{"formula": "3C-SiC", "case": "Co_Si center, spin-polarized, total moment 3 μB at charge state 0 and 4 μB at charge state -1, not the lowest-energy structure but a metastable one at charge state 0", "xc": "r²SCAN", "remark": "a lower electronic state was found; the spin is unsure; the carrier changes its orbital on the way; from an extrapolated curve; such barriers missed their lab check, and real ones can be far lower", "classical capture barrier from the configuration-coordinate curves (electron capture at charge 0) [eV]": 0.12, "classical capture barrier from the configuration-coordinate curves (hole capture at charge -1) [eV]": 0.28}